Crystal & Symmetry & Theory & Result \\
\hline
Mg5Ag2In4 & Pbam & DFT (r2SCAN) & average Bader volume per Mg atom 7.3 Å^3; average Bader volume per Ag atom 30.3 Å^3; average Bader volume per In atom 34.2 Å^3 \\
SrHfS3 & R3c & DFT (r2SCAN) & average Bader volume per Sr atom 19.7 Å^3; average Bader volume per Hf atom 12.2 Å^3; average Bader volume per S atom 29.1 Å^3 \\
Nb3W2Mo & Imma & DFT (r2SCAN) & average Bader volume per Nb atom 14.6 Å^3; average Bader volume per W atom 19.5 Å^3; average Bader volume per Mo atom 17.9 Å^3 \\
Sc5MgAl3 & P6_3/mcm & DFT (r2SCAN) & average Bader volume per Sc atom 13.8 Å^3; average Bader volume per Mg atom 8.6 Å^3; average Bader volume per Al atom 36.5 Å^3 \\
Sr2Al3Sn & R-3m & DFT (r2SCAN) & average Bader volume per Sr atom 19.9 Å^3; average Bader volume per Al atom 24.4 Å^3; average Bader volume per Sn atom 35.5 Å^3 \\
La2TiIr3P4 & P-4m2 & DFT (r2SCAN) & average Bader volume per La atom 19.7 Å^3; average Bader volume per Ti atom 10.9 Å^3; average Bader volume per Ir atom 19.9 Å^3; average Bader volume per P atom 16.3 Å^3 \\
PuBr2Cl2 & Cmmm & r2SCAN+rVV10 & average Bader volume per Pu atom 19.1 Å^3; average Bader volume per Br atom 35.9 Å^3; average Bader volume per Cl atom 33.0 Å^3 \\
TiPd9In2 & P4/mmm & DFT (r2SCAN) & average Bader volume per Ti atom 9.6 Å^3; average Bader volume per Pd atom 16.5 Å^3; average Bader volume per In atom 14.7 Å^3 \\
Fe4Si & I4/m & DFT (r2SCAN) & average Bader volume per Fe atom 11.2 Å^3; average Bader volume per Si atom 13.4 Å^3 \\
KYCuSe3 & P2_1/m & r2SCAN+rVV10 & average Bader volume per K atom 21.0 Å^3; average Bader volume per Y atom 14.9 Å^3; average Bader volume per Cu atom 13.8 Å^3; average Bader volume per Se atom 35.8 Å^3 \\
Ti5Ga3O & P6_3/mcm & DFT (r2SCAN) & average Bader volume per Ti atom 11.1 Å^3; average Bader volume per Ga atom 21.4 Å^3; average Bader volume per O atom 10.4 Å^3 \\
LaMoN3 & R3c & DFT (r2SCAN) & average Bader volume per La atom 18.0 Å^3; average Bader volume per Mo atom 9.7 Å^3; average Bader volume per N atom 12.7 Å^3 \\
In3Te & Imma & r2SCAN+rVV10 & average Bader volume per In atom 25.9 Å^3; average Bader volume per Te atom 35.7 Å^3 \\
tetragonal LaC2 & I4/mmm & DFT (r2SCAN) & average Bader volume per La atom 20.7 Å^3; average Bader volume per C atom 15.4 Å^3 \\
ErCo3B2 & P6/mmm & DFT (r2SCAN) & average Bader volume per Er atom 13.3 Å^3; average Bader volume per Co atom 11.1 Å^3; average Bader volume per B atom 8.3 Å^3 \\
Ag4InP10 & R3m & DFT (r2SCAN) & average Bader volume per Ag atom 20.9 Å^3; average Bader volume per In atom 20.4 Å^3; average Bader volume per P atom 19.9 Å^3 \\